Calculated properties

Si, interstitial hydrogen adjacent to a carbon substitutional, charge -1, C3v symmetry, local vibrational mode: the 4th highest of 4
functional: DFT-r2SCAN
Δω_harm (H→D at the defect): -8.5 cm⁻¹
harmonic isotopic frequency ratio ω_H/ω_D (D substituted for the H atom of the defect): 1.016
¹²C→¹³C isotope shift of the harmonic frequency for the defect's C atom: -8.8 cm⁻¹

amorphous In-Ga-Zn-O (In:Ga:Zn = 10:1:1), O atom (bonded to 3 In at 2.06 to 2.15 Å), melt-quench model no. 2, without defects
functional: LAK on r2SCAN geometries
remark: such values missed their lab check; a learned potential made the glass
nuclear quadrupole coupling constant C_Q of ¹⁷O: 4.63 MHz

ZnO, zinc vacancy adjacent to zinc-site lithium, at the lowest point of the migration energy curve
functional: DFT-PBEsol
remark: the pair may not be bound; a rival form or path lies close; not checked against measurements
relaxation volume at charge -3, Fermi level at the top of the valence band: -1.8 Å^3
ΔV_rel (q = -3, E_F = E_C): -6.6 Å^3

gas-phase dissociation SiH(vinyl) → SiH + C2H3
functional: r2SCAN-D4//ωB97X-D3(BJ)
remark: not checked against measurements
BDE at 0 K: 3.38 eV

Ag (Fm-3m), free-standing (110) slab, 3.05 nm thick,, 21 ML, T = 300 K, I ∥ [1-10]
functional: PBEsol on rescaled r2SCAN geometries
remark: not checked against measurements
ballistic-limit G/W (chemical potential shift Δμ = -0.2 eV): 34.8 G₀/nm
ballistic-limit G/W (chemical potential shift Δμ = -0.1 eV): 35.5 G₀/nm
ballistic-limit G/W (chemical potential shift Δμ = +0.1 eV): 36.7 G₀/nm
ballistic-limit G/W (chemical potential shift Δμ = +0.2 eV): 37.2 G₀/nm

amorphous indium gallium oxide with an atomic In:Ga ratio of 1:2, Ga atom (bonded to 6 O; 3.91 Å from the defect) at interstitial H (charge -1; as H on metal; nearest metals In at 1.8 Å, Ga at 1.9 Å, Ga at 3.2 Å, In at 3.3 Å and Ga at 3.7 Å)
functional: DFT-r2SCAN
remark: such values missed their lab check; a learned potential made the glass; usually not the lowest form at this charge
C_Q (e²qQ/h) of ⁷¹Ga: -20.0 MHz
asymmetry η_Q of the quadrupole coupling tensor: 0.74

*Ti(NH₃)F₂ → *Ti(NH₃)F + *F on the N/Ti-terminated TiN(100) facet
functional: rev-vdW-DF2
remark: this method missed its lab check
E_a from the adsorbed reactant: 1.38 eV

CoCp(CO)2 adsorbed on α-cristobalite SiO2(101) with 2.4 OSiMe3 and 2.4 OH per nm², coverage 0.61 × 10¹⁴ cm⁻², molecular state
functional: r2SCAN+rVV10
remark: one of several forms of this termination
shortest nonbonded Co···H distance between adsorbate Co and surface H: 2.91 Å
largest Δd(Co-C) on adsorption: -0.045 Å
largest Δd(C-C) on adsorption: -0.029 Å